Calculations on the gas-phase reaction CH3CH2SH + Si(O)(OSiH3)3 → CH3CHSH + Si(OH)(OSiH3)3 (second reactant: a molecular model of a non-bridging oxygen, which is an Si-O radical; surface modeled: silica) with CCSD(T)//ωB97X-D3(BJ) (remark: not checked against measurements) yield a reaction enthalpy at 298 K of -122.7 kJ/mol. Calculations on the reaction [C5H4N]* + Ru(EtCp)2 → EtCp* + [C5H4N]Ru(EtCp)* (Ru(EtCp)2 = bis(ethylcyclopentadienyl)ruthenium) at a full inhibitor layer of pyridine (bound by pyridine → C5H4N* + ½ H2; 4.7 per nm²) on bare W(110) surface (slab cell with a surface area of 1.48 nm²) with rev-vdW-DF2//r²SCAN+rVV10 (remark: not checked against measurements; from a constrained structure, not a true saddle) yield a transition-state energy (relative to the separated reactants) of 5.40 eV and an activation barrier (from the adsorbed state) of 6.05 eV. Calculations on CuAl2(001) (θ phase, Al termination) with Mo on one top-plane Al site (relaxed Mo position: off-site) with RPBE on rescaled rev-vdW-DF2 geometries (remark: the same calculation in rev-vdW-DF2 missed its lab check on pure metals; run without spin, though it may be magnetic) yield a substitution energy (Mo taken from solid Mo, Al returned to solid Al) of 1.13 eV and a segregation energy (from the like site 4.7 Å deep, negative if this site is favored) of 0.45 eV. Calculations on a Ga atom (in C2H6Ga; bonded to 2 C, and to Si of the surface) of reacted GaMe3 (split into C2H6Ga (on Si) and CH3 (on Si)) on bare Si(100), with buckled dimers (p(2×2)) (coverage 0.85 per nm²) with r²SCAN ΔSCF on r²SCAN+rVV10 geometries (remark: not checked against measurements; other products may be lower) yield a core-level Ga 2p3/2 binding-energy shift (relative to Ga bonded to 3 C in gaseous GaMe3) of -1.04 eV, an initial-state part of the Ga 2p3/2 shift (relative to Ga bonded to 3 C in gaseous GaMe3) of 1.30 eV and a final-state (screening) part of the Ga 2p3/2 shift (relative to Ga bonded to 3 C in gaseous GaMe3) of -2.34 eV. With transition-state theory on r²SCAN-D4//PBE0-D3(BJ) with Lindemann falloff, we obtain for the gas-phase reaction Ni(Me-amd)2 → Ni(Me-amd)(CH3) + CH3NCNCH3 (Me-amd: N,N'-dimethylacetamidinate) (remark: the same calculation in ωB97M-V missed its lab check on main-group rates; the saddle lies below the separated products; a ground state's spin is unsure; a bond opens before this saddle, over an unknown barrier; the products need a change of spin) a log10 of an upper bound on the rate constant in s⁻¹ (300 °C, in 100 Pa of N2) of -3.7. Calculations on an unsupported 8-cation-layer (110) slab cleaved from ferroelectric o-ZrO2 (Pca21) (c-axis polarization, NH-for-O substitution on both sides of the slab (3 per side, cell area 37 Å²)) with one-shot HSE06 on r²SCAN+rVV10 orbitals and geometries (remark: not checked against measurements; sensitive to the arrangement of H) yield a change in ionisation energy from the bare film (from the bulk band edge, mean of both faces) of -0.28 eV. Calculations on gaseous IrCl4 (name: iridium tetrachloride) with ωB97X-D3(BJ) yield a Ir-Cl distance (center to ligand) of 2.214 Å, a smallest Cl-Ir-Cl angle of 90 degrees and a largest Cl-Ir-Cl angle of 180 degrees. With HSE06, we obtain for an oxygen vacancy in an O-excess (1.8 nm⁻²) stack of amorphous SiO2 between W(110) electrodes (in amorphous SiO2, 3.8 Å from the outermost electrode layer at interface 2, site with 2 Si nearest neighbours, areal density 8.8×10¹³ cm⁻²) (remark: one site in one model; includes a wider rearrangement of the stack; not checked against measurements) a formation energy at the electrode's Fermi level (against O2 molecules) of 5.46 eV, a scavenging energy to move this site's O into the electrode (negative if favourable) (between the electrode's inner atoms) of 6.33 eV and an energy to move this site's O to the nearer interface (negative if favourable) of 1.66 eV.